Simulation summary

the intermediate in the aqueous cleavage of the Y-O bond of YF2(H2O)-OY(OH)2(H2O) (a cluster model of Y2O3) by HF with H3O⁺, 3 further explicit waters, etchant at 1 mol/L, its parts already together, a path on which the metal first binds the new group; at this point: with the bond whole and a new group other than water on the metal / ωB97M-V/SMD//B3LYP-D4 / WBI(Y–O_leaving): 0.45